DFT results

According to HSE06 hybrid DFT, F on O's site in amorphous InGaZnO4 (at an O site originally bonded to Ga at 1.83 Å, Ga at 1.85 Å, Zn at 1.96 Å) (remark: a learned potential made the glass; not checked against measurements; one site in one model; includes a lasting rearrangement of the glass) has a Fermi level, counted upwards from the conduction band minimum, at which the ion takes two electrons and parts into a neutral O vacancy and a distant ion (charge +1) of 0.31 eV.